Computed values

Crystal, System, Functional, Remark, Result
an N vacancy near the interface of SiO2 on GaN(1-100), "4.4 Å into the GaN from interface 1, at a site bonded to 4 Ga", HSE06, one site in one model; a metastable level; this method missed its lab check, "trap energy ET − Ev in GaN band-edge reference, vertical transition +3 → +2 1.37 eV; Franck-Condon relaxation energy in charge state +2 after the vertical transition from +3 0.94 eV; trap energy ET − Ev in GaN band-edge reference, vertical transition +2 → +3 -0.41 eV; Franck-Condon relaxation energy in charge state +3 after the vertical transition from +2 0.84 eV; total mass-weighted displacement, +3/+2 4.1 amu^½ Å"
an N vacancy near the interface of pseudomorphic Al0.5Ga0.5N on GaN(0001), "0.9 Å into the GaN from interface 2, the N face, (000-1), of GaN against Al0.5Ga0.5N, at a site bonded to 1 Al + 3 Ga", HSE06, one site in one model; one charge is only metastable; this method missed its lab check, "trap energy ET − Ev in GaN band-edge reference, vertical transition -1 → 0 2.58 eV; Franck-Condon relaxation energy in charge state 0 after the vertical transition from -1 0.78 eV; total mass-weighted displacement, 0/-1 2.8 amu^½ Å"
Al vacancy near the interface of pseudomorphic Al0.25Ga0.75N on GaN(0001), "in Al0.25Ga0.75N, 1.0 Å from interface 2 (GaN (000-1), N face, against Al0.25Ga0.75N), 4 N neighbours", HSE06, one site in one model; this method missed its lab check, "trap energy ET − Ev in GaN band-edge reference, vertical transition -2 → -3 2.87 eV; Franck-Condon relaxation energy in charge state -3 after the vertical transition from -2 0.70 eV; trap energy ET − Ev in GaN band-edge reference, vertical transition -3 → -2 1.61 eV; Franck-Condon relaxation energy in charge state -2 after the vertical transition from -3 0.56 eV; total mass-weighted displacement, -2/-3 1.8 amu^½ Å"
interstitial O near the interface of Al2O3 on GaN(0001), "2.2 Å into the GaN from interface 1, the Ga face, (0001), of GaN against Al2O3, bonded to 4 Ga at charge +2, bonded to 3 Ga at charge -2", HSE06, one site in one model; includes a wider rearrangement of the stack; the defect moves or rebonds away from this site; its depth differs with its charge; this method missed its lab check; includes rebonding, "trap energy ET − Ev in GaN band-edge reference, vertical transition +1 → 0 3.40 eV; Franck-Condon relaxation energy in charge state 0 after the vertical transition from +1 1.52 eV; total mass-weighted displacement, +1/0 16.0 amu^½ Å"